aluminum nitride (AlN) [P6₃mc, hexagonal], wurtzite-type, sheared along [1̄21̄0] on (101̄0) with the remaining stresses relaxed to zero by r2SCAN => minimum phonon frequency over q-points commensurate with a small supercell at a shear strain of 21% (excluding acoustic modes at Γ, imaginary given as negative) 4.85 THz
ruthenium monosilicide (RuSi) [Pm3̄m, cubic], under uniaxial tension along [100], all other stress components relaxed by r2SCAN => lowest normal-mode frequency of a small supercell at tensile strain ε = 7.5% (centre-of-mass translations omitted, negative for an unstable mode) 1.67 THz
gold (Au) [Fm3̄m, cubic], sheared along [11̄0] on (110), cell otherwise free to relax by r2SCAN => minimum phonon frequency over q-points commensurate with a small supercell at a shear strain of 12.2% (excluding acoustic modes at Γ, imaginary given as negative) 0.71 THz
rhodium (Rh) [Fm3̄m, cubic], one-dimensional strain normal to (100), laterally clamped by r2SCAN (remark: run without spin, though a magnetic state lies lower at the highest stress) => lowest normal-mode frequency of a small supercell at tensile strain ε = 6% (centre-of-mass translations omitted, negative for an unstable mode) 2.80 THz, lowest normal-mode frequency of a small supercell at tensile strain ε = 9% (centre-of-mass translations omitted, negative for an unstable mode) 2.20 THz
ruthenium aluminide (RuAl) [Pm3̄m, cubic], (111) biaxial tension, equal in-plane strains, zero out-of-plane normal stress by r2SCAN (remark: run without spin, though a magnetic state lies lower at the highest stress; past the first instability in r2SCAN) => lowest phonon frequency at 10% biaxial strain (small-supercell wavevectors, translational modes excluded, negative if imaginary) -1.66 THz, lowest phonon frequency at 16% biaxial strain (small-supercell wavevectors, translational modes excluded, negative if imaginary) -3.35 THz
molybdenum (Mo) [Im3̄m, cubic], sheared along [11̄1] on (110), cell otherwise free to relax by r2SCAN => minimum phonon frequency over q-points commensurate with a small supercell at a shear strain of 17.5% (excluding acoustic modes at Γ, imaginary given as negative) 3.01 THz
HfO2 [P21/c], baddeleyite structure, axes a < b < c, β = 100°, in shear on (101) along [010], other stresses relaxed by r2SCAN => frequency of the softest zone-centre optical mode under 15.8% shear strain (negative values denote imaginary modes) 2.11 THz
silicon nitride (Si₃N₄) [P6₃/m, hexagonal], β-Si₃N₄ type, under purely uniaxial compressive stress along [0001] by r2SCAN (remark: past the first instability in r2SCAN) => lowest normal-mode frequency of a small supercell at 12% compression strain (center-of-mass translations omitted, negative for an unstable mode) 6.03 THz, lowest normal-mode frequency of a small supercell at 14% compression strain (center-of-mass translations omitted, negative for an unstable mode) 5.81 THz, lowest normal-mode frequency of a small supercell at 16% compression strain (center-of-mass translations omitted, negative for an unstable mode) 5.56 THz, lowest normal-mode frequency of a small supercell at 25% compression strain (center-of-mass translations omitted, negative for an unstable mode) -14.87 THz
Al [Fm-3m], in shear on (110) along [1-10], other stresses relaxed by r2SCAN => minimum phonon frequency over q-points commensurate with a small supercell at a shear strain of 14% (excluding acoustic modes at Γ, imaginary given as negative) 2.79 THz, minimum phonon frequency over q-points commensurate with a small supercell at a shear strain of 17.5% (excluding acoustic modes at Γ, imaginary given as negative) 1.73 THz
C [Fd-3m], in shear on (001) along [110], other stresses relaxed by r2SCAN (remark: past the first instability in r2SCAN) => minimum phonon frequency over q-points commensurate with a small supercell at a shear strain of 21% (excluding acoustic modes at Γ, imaginary given as negative) 13.14 THz
titanium disilicide (TiSi₂) [Fddd, orthorhombic], C54 structure, axes b < a < c, in biaxial tension in (100), equal strains in the plane, free along its normal by r2SCAN => lowest phonon frequency at 8% biaxial strain (small-supercell wavevectors, translational modes excluded, negative if imaginary) 3.09 THz
titanium nitride (TiN) [Fm3̄m, cubic], under hydrostatic tension by r2SCAN (remark: run without spin, though a magnetic state lies lower at the highest stress; past the first instability in r2SCAN) => lowest phonon frequency at 6% mean linear strain (small-supercell wavevectors, translational modes excluded, negative if imaginary) -2.12 THz, lowest phonon frequency at 8% mean linear strain (small-supercell wavevectors, translational modes excluded, negative if imaginary) -3.25 THz, lowest phonon frequency at 14% mean linear strain (small-supercell wavevectors, translational modes excluded, negative if imaginary) -7.30 THz